DFT results

Within PET-OMAD-S (machine-learned potential), rhombohedral PdNiSi4 (space group R-3m, No. 166) (remark: without LO-TO splitting) is found to have a highest Γ-point phonon frequency of 338 cm^-1.

Within PBEsol, Cs2Rb2NaLi3S4 (space group Fmm2) (remark: without LO-TO splitting) is found to have a highest Γ-point phonon frequency of 357 cm^-1.

orthorhombic Ni2CuAl3 (space group Cmmm, No. 65) was studied in HSE12s (remark: without LO-TO splitting), where its highest Γ-point phonon frequency equals 338 cm^-1.

Within rVV10, PbO (space group I4/m) (+2.4% shear strain between [100] and [001]) (remark: without LO-TO splitting) is found to have a highest Γ-point phonon frequency of 475 cm^-1.

tetragonal AgNi2AlO4 (space group I-42m, No. 121) (+2.4% biaxial strain in the (110) plane) was studied in r2SCAN (remark: doubtful: the cells may differ in a second way, such as a distortion that only some of them made, so their differences needn't come from the stated change; without LO-TO splitting), where its highest Γ-point phonon frequency equals 726 cm^-1.

In4AlAs4Sb (space group R3m) was studied in r2SCAN (remark: without LO-TO splitting), where its highest Γ-point phonon frequency equals 356 cm^-1.

Within LDA, MoAlB4 (space group P6/mmm) (remark: without LO-TO splitting) is found to have a highest Γ-point phonon frequency of 912 cm^-1.

rhombohedral RbTlBa2Cl6 (space group R3, No. 146) was studied in HSE06 (remark: without LO-TO splitting), where its highest Γ-point phonon frequency equals 207 cm^-1.

Within HSE06, monoclinic TaPtGe (space group P21/m, No. 11) (on the lattice of VPtGe) (remark: without LO-TO splitting) is found to have a highest Γ-point phonon frequency of 291 cm^-1.

monoclinic magnesium metastannate (space group P21/m, No. 11) was studied in LDA (remark: without LO-TO splitting), where its highest Γ-point phonon frequency equals 717 cm^-1.

monoclinic Rb2AuCuSe2 (space group C2/m, No. 12) was studied in LDA (remark: without LO-TO splitting), where its highest Γ-point phonon frequency equals 329 cm^-1.

Within PBEsol, ecandrewsite (zinc metatitanate) (remark: without LO-TO splitting) is found to have a highest Γ-point phonon frequency of 688 cm^-1.